First-principles data

PBE predicts that tetragonal Mo2Co3Pt3 (P-4m2, tetragonal) (remark: doubtful) has a D(E) averaged from about 0.4 eV below to about 0.4 eV above EF of 1.218 states/eV per atom.

PBE+D3(BJ) predicts that HfSeS (P-3m1) (2 + 2 superlattice) has a bulk modulus of 39 GPa.

PBE gives ZrSnS2Se2 (P2221) (2 + 2 superlattice) a calculated density of 3.544 g/cc, an average nearest-neighbor distance of 2.473 Å, an a of 6.158 Å, a cell length b of 10.40 Å, a unit cell dimension c of 6.320 Å and an average distance between Zr and its 4 nearest neighbours of 2.488 Å.

PBEsol gives ZrSnS3Te (P2) (2 + 2 superlattice) a CBM effective mass of 0.47 mₑ.

SevenNet-0 (machine-learned potential) predicts that CdAlGaS4 (P2) (2 + 2 superlattice) has a polycrystalline shear modulus in the Voigt-Reuss-Hill approximation of 19.66 GPa, an aggregate Young's modulus Y (VRH) of 49.77 GPa, a Poisson's ratio (Hill) of 0.266, a longitudinal wave velocity of the polycrystalline aggregate of 4.256 km/s, a polycrystalline shear wave velocity of 2.403 km/s and a Debye temperature (elastic) of 277.8 K.

r2SCAN predicts that hexagonal KSnP (P63mc, hexagonal) has an a of 4.006 Å, a unit cell dimension c of 12.78 Å, a calculated density of 3.532 g/cc, an average nearest-neighbor distance of 2.831 Å and an average distance between K and its 3 nearest neighbours of 3.223 Å.

PET-OMat-S (machine-learned potential) gives trigonal TiTaNbC3 (P3m1, trigonal) a ΔEf of -0.71 eV atom⁻¹.

rev-vdW-DF2 gives a sheet of ordered GaTe0.5Se0.5 a ΔEf of -0.37 eV atom⁻¹.

PET-OMAD-S (machine-learned potential) predicts that KGeSb (P63mc) has a polycrystalline shear modulus in the Voigt-Reuss-Hill approximation of 15.53 GPa, an aggregate Young's modulus Y (VRH) of 39.07 GPa, a single-crystal elastic constant C11 of 48.12 GPa, a single-crystal elastic constant C12 of 15.55 GPa, a single-crystal elastic constant C13 of 17.68 GPa and a single-crystal elastic constant C33 of 44.16 GPa.

PBE predicts that orthorhombic TaNbCN (Pmma, orthorhombic) (periodic 1/1 multilayer) has a calculated density of 11.36 g/cc, an average nearest-neighbor distance of 2.220 Å, an a of 5.462 Å, a cell length b of 3.052 Å, a unit cell dimension c of 5.258 Å and an average distance between N and its 6 nearest neighbours of 2.227 Å.

r2SCAN predicts that orthorhombic TiVSi2 (Immm, orthorhombic) has an a of 3.443 Å, a cell length b of 4.259 Å, a unit cell dimension c of 7.442 Å, a calculated density of 4.716 g/cc, an average nearest-neighbor distance of 2.527 Å and an average distance between Si and its 12 nearest neighbours of 2.700 Å.

PBEsol predicts that orthorhombic Fe4NiPtB6 (Amm2, orthorhombic) (periodic 1/1 multilayer) has a magnetic moment per atom of 0.22 μ_B/atom.

LDA predicts that a sheet of GaSe has an electron affinity (EA) of 4.14 eV.

LDA gives a sheet of ordered In0.5Ga0.5S0.5Se0.5 (two monolayers stacked with a 180° twist, sulfur above gallium) a calculated band gap of 1.08 eV.

PBEsol gives rhombohedral PbSnSTe (R3m, rhombohedral) a volume per atom of 28.2 Å³/atom.

PBE gives tetragonal ordered CdTe0.5Se0.5 (P4/nmm, tetragonal) (periodic 4/4 multilayer) a calculated density of 6.800 g/cc, an average nearest-neighbor distance of 2.872 Å, an a of 4.194 Å, a unit cell dimension c of 23.95 Å, an average distance between Te and its 6 nearest neighbours of 3.037 Å and an average distance between Se and its 6 nearest neighbours of 2.916 Å.

MACE-MPA-0 (machine-learned potential) gives monoclinic Ag2CuAuPd2Sn2 (Pm, monoclinic) (periodic 1/1 multilayer) (remark: doubtful: it relaxed to a cell whose proportions differ from the given one's by over 8%) a Debye temperature (elastic) of 175.3 K.

PBEsol gives orthorhombic ordered In0.5Ga0.5S (Pmn21, orthorhombic) a CBM effective mass of 0.27 mₑ.

PBE+D3(BJ) predicts that hexagonal ordered W0.5Mo0.5SeS (P-6m2, hexagonal) (periodic 2/2 multilayer) (remark: doubtful) has a static k value of 13.5.

PBEsol predicts that SnPbSi2Ge4 (P3m1) (1 + 1 superlattice) has a volume per atom of 25.5 Å³/atom.

PBE gives cubic aluminium antimonide an empirically predicted hardness HV of 4.342 GPa, a longitudinal wave velocity of the polycrystalline aggregate of 4.638 km/s, a polycrystalline shear wave velocity of 2.654 km/s and a Debye temperature (elastic) of 281.8 K. In the lab, it shows a Knoop hardness of 413 kgf/mm² (zincblende, 300 K), a longitudinal speed of sound of 4.85 km/s (298 K), a transverse speed of sound of 2.84 km/s and a Debye temperature of 292 K (referred to 0 K).

PBE gives a sheet of VTeSe (parallel bilayer, Se-on-Te stacking) a magnetic moment per atom of 0.30 μ_B/atom.

SevenNet-0 (machine-learned potential) predicts that Na2Ag2TeSe (P4/nmm) (2 + 2 superlattice) has a single-crystal elastic constant C44 of 8.88 GPa.

PBE gives wurtzite aluminium arsenide (P63mc, hexagonal) a directionally averaged hole effective mass (harmonic mean) of 0.274 mₑ.